- Pm-3m VRh3(100) on Pm-3m SrTiO3(100): r2SCAN+rVV10 with HSE06 band edges (remark: this method failed a lab check: a barrier's change between two metals on one substrate) n-type SBH 0.353 eV, p-type SBH 2.98 eV
- β-Al0.5In0.25Ga1.25O3/β-Al1.5Ga0.5O3 on β-Al0.5Ga1.5O3(010): a dielectric-dependent hybrid + SOC (remark: this method failed a lab check: barrier for holes) Ev(β-Al₀.₅In₀.₂₅Ga₁.₂₅O₃) - Ev(β-Al₁.₅Ga₀.₅O₃) 0.262 eV
- P3̄m1 BaMg₂Bi₂(101̄1)/P31c Si₃N₄(101̄0) interface: r2SCAN+rVV10 with HSE06 band edges Ev(BaMg₂Bi₂) - Ev(Si₃N₄) 3.30 eV, Ec(BaMg₂Bi₂) - Ec(Si₃N₄) -2.27 eV
- olivine-type SnCa₂S₄: r²SCAN calculated density 2.89 g/cc, signed distance to the hull of all other phases (positive above) 1 meV/atom, cohesive energy 4.36 eV atom⁻¹; vs observed: density 2.9256 g/cm³ (orthorhombic, calculated from X-ray cell)
- Pnma SrZrO₃(010) with a F4̄3m InP(100) overlayer, coincidence cell 2: r2SCAN+rVV10 interfacial work of separation 1.24 J/m2, shortest interatomic distance across the interface 2.11 Å, interface dipole barrier 0.386 eV
- R3̄m CdCl₂(0001) with a Fm3̄m Cu(111) overlayer: r2SCAN+rVV10 (remark: this method failed a lab check: work of separation) interfacial work of separation 0.326 J/m2
- Pm3̄m ScPt₃(100) contact to Fm3̄m NaCl(100), coincidence cell 2: r2SCAN+rVV10 with HSE06 band edges (remark: this method failed a lab check: a barrier's change between two metals on one substrate) n-type SBH 3.23 eV, p-type SBH 3.45 eV
- R3m BaTiO₃(112̄0) with a Fddd Sc₂Te₃(001) overlayer: r2SCAN+rVV10 interfacial work of separation 1.28 J/m2, shortest interatomic distance across the interface 1.91 Å, interface dipole barrier 0.738 eV
- Fm3̄m NaCl(100)/P6₃mc BeO(101̄0) interface: r2SCAN+rVV10 with HSE06 band edges Ev(NaCl) - Ev(BeO) 0.303 eV, Ec(NaCl) - Ec(BeO) -2.61 eV
- GaTa₂Zr₂B₆ (P3m1): r²SCAN calculated density 9.11 g/cc, signed distance to the hull of all other phases (positive above) 67 meV/atom, cohesive energy 6.95 eV atom⁻¹, Fermi-level density of states 0.20 per eV per atom
- Fm-3m Co2FeAl(110) on Pnma LaGaO3(100): r2SCAN+rVV10 shortest interatomic distance across the interface 1.86 Å, interface dipole barrier 0.765 eV
- F4̄3m NbRuSb(100) with a Fm3̄m KCl(100) overlayer: r2SCAN+rVV10 interfacial work of separation 0.640 J/m2, shortest interatomic distance across the interface 2.56 Å, interface dipole barrier -2.06 eV
- P3̄m1 MgBe₂N₂(0001) with a Fm3̄m LiCl(100) overlayer: r2SCAN+rVV10 interfacial work of separation 0.289 J/m2, shortest interatomic distance across the interface 2.79 Å, interface dipole barrier -0.214 eV
- P3̄m1 CaI₂(0001)/P3̄1m PbSb₂O₆(112̄0) interface: r2SCAN+rVV10 with HSE06 band edges Ev(CaI₂) - Ev(PbSb₂O₆) 0.859 eV, Ec(CaI₂) - Ec(PbSb₂O₆) 1.92 eV
- InY₂As₂ (P4/nmm): r²SCAN theoretical band gap 0.0 eV
- Fd3̄m C(100) with a Pnma SrSnO₃(010) overlayer: r2SCAN+rVV10 shortest interatomic distance across the interface 1.23 Å